rev-vdW-DF2 gives an ordered monolayer of the amine C18H39N (R-NH2 → RNH2*, R = octadecyl) on (110) face of bare molybdenum (4.77 molecules per nm², 1 per cell) a number of gauche defects in the tails of 0 per cell, a number of adsorbate–surface bonds averaged over the molecules of 1 per molecule and a N–Mo adsorption bond length (N of the molecule, Mo of the surface) of 2.33 Å.

rev-vdW-DF2 gives an ordered monolayer of the phosphonic acid C8H19O3P (R-PO(OH)2 → RPO3H* + H*, R = octyl, H* on a surface anion) on pristine α-Al2O3(0001) (3.41 molecules per nm², 2 per cell) (remark: protons moved, so the layer isn't quite the equation's product; includes a rearrangement of the surface) a number of gauche defects in the tails of 0 per cell, a number of adsorbate–surface bonds averaged over the molecules of 2 per molecule and a mean d(O_mol–Al_surf) of 1.79 Å.